Computed values

NbWTe4 in Cm, 2D sheet, 3 layers thick | LDA | E_vac − EF 5.21 eV
InGaSe2, 2D sheet | r2SCAN+rVV10 (remark: doubtful) | ionization potential 5.53 eV
ZrTiN2 in R-3m | LDA | electronic DOS in a window of about ±0.2 eV centered on the Fermi energy 0.379 states/eV per atom
Ge3Sn in R3m | GGA-PBE | unit-cell parameter a 4.237 angstrom | cell parameter along the c axis 20.80 angstrom | ρ_calc 5.184 g/cm3 | average nearest-neighbour interatomic distance 2.548 angstrom | minimum interatomic distance excluding H atoms 2.495 angstrom
Zr3Hf3N8 in Imm2, neutral native Hf interstitial, 28-atom supercell, elemental reference states | GGA-PBE | E_f 0.90 eV
ScGaO3 in R3c, N substituting for O, 8.33% N | GGA-PBE | total magnetization of the cell 0.997 Bohr magnetons | max. atomic spin moment ms 0.519 Bohr magnetons
HgZnTe2 in P3m1, neutral Hg-site vacancy, 36-atom supercell, elemental reference states | GGA-PBEsol | E_f 1.18 eV
Hf3TiC2N2 in P4mm, (110) surface, 11.4 Å film | GGA-PBE | electronic DOS in a window of about ±0.2 eV centered on the Fermi energy 0.242 states/eV per atom